Formula  Space group  Case  Method  Electronic DOS in a window of about ±0.4 eV centered on the Fermi energy [states/eV per atom]
trigonal Ti₃ZrC₂S₂  P3m1  neutral vacancy on the zirconium sublattice, 32-atom simulation cell  MGGAC  0.323
trigonal Al₃Ru₆Ta₂Ti  P3̄m1  neutral vacancy on the ruthenium sublattice (next to 4 Al, 1 Ta and 3 Ti), 36-atom simulation cell  r2SCAN  0.386
MgScAu4Zn2  R-3m  -  PBEsol  0.344
cubic InRh₇  Fm3̄m  cadmium on the indium site, 1 in every 4 substituted  HSE06  0.697